Formula	Case	Functional	Remark	Result
gas-phase reaction Zr(iPr)Cl3 → ZrCl3 + iPr	-	a collision-limit estimate on CCSD(T)//PBE0-D3(BJ)	not checked against measurements	upper-bound log10 k(p→∞) at 200 °C, with k in s⁻¹ -10.3; upper-bound log10 k(p→∞) at 300 °C, with k in s⁻¹ -5.2; upper-bound log10 k(p→∞) at 400 °C, with k in s⁻¹ -1.6
gas-phase reaction [V(OiPr)4]2 → 2 V(OiPr)4	-	a collision-limit estimate on r²SCAN-D4//PBE0-D3(BJ)	not checked against measurements; a ground state's spin is unsure; at the collision or kT/h limit	upper-bound log10 k(p→∞) at 300 °C, with k in s⁻¹ 13.1
gas-phase reaction MnCp(CO)2(py) → MnCp(CO)2 + pyridine	py: pyridine	a collision-limit estimate on ωB97M-V//PBE0-D3(BJ)	not checked against measurements; unsure, as CCSD(T) disagrees; a ground state's spin is unsure	upper-bound log10 k(p→∞) at 200 °C, with k in s⁻¹ 7.5; upper-bound log10 k(p→∞) at 300 °C, with k in s⁻¹ 9.8; upper-bound log10 k(p→∞) at 400 °C, with k in s⁻¹ 11.4
the gas-phase reaction LuBr3 → LuBr2 + Br	-	a collision-limit estimate on CCSD(T)//PBE0-D3(BJ)	not checked against measurements	upper-bound log10 k(p→∞) at 200 °C, with k in s⁻¹ -31.4; upper-bound log10 k(p→∞) at 300 °C, with k in s⁻¹ -22.9; upper-bound log10 k(p→∞) at 400 °C, with k in s⁻¹ -16.9
gas-phase reaction ZnCl(OMe) → Zn(OMe) + Cl	-	a collision-limit estimate on ωB97M(2)//PBE0-D3(BJ)	not checked against measurements	upper-bound log10 k(p→∞) at 200 °C, with k in s⁻¹ -31.1; upper-bound log10 k(p→∞) at 300 °C, with k in s⁻¹ -22.7; upper-bound log10 k(p→∞) at 400 °C, with k in s⁻¹ -16.9
the gas-phase reaction In(OH) → In + OH	-	a collision-limit estimate on ωB97M-V//PBE0-D3(BJ)	not checked against measurements; spin-orbit coupling is treated only roughly	upper-bound log10 k(p→∞) at 200 °C, with k in s⁻¹ -27.7; upper-bound log10 k(p→∞) at 300 °C, with k in s⁻¹ -20.2; upper-bound log10 k(p→∞) at 400 °C, with k in s⁻¹ -15.0
gas-phase reaction [Sr(NEt2)2]2 → 2 Sr(NEt2)2	-	a collision-limit estimate on PBE0-D3(BJ)	not checked against measurements	upper-bound log10 k(p→∞) at 200 °C, with k in s⁻¹ -2.4; upper-bound log10 k(p→∞) at 300 °C, with k in s⁻¹ 1.9; upper-bound log10 k(p→∞) at 400 °C, with k in s⁻¹ 4.8
gas-phase reaction [Zr(NHMe)4]2 → 2 Zr(NHMe)4	-	a collision-limit estimate on PBE0-D3(BJ)	not checked against measurements	upper-bound log10 k(p→∞) at 200 °C, with k in s⁻¹ 6.3; upper-bound log10 k(p→∞) at 300 °C, with k in s⁻¹ 9.0; upper-bound log10 k(p→∞) at 400 °C, with k in s⁻¹ 10.9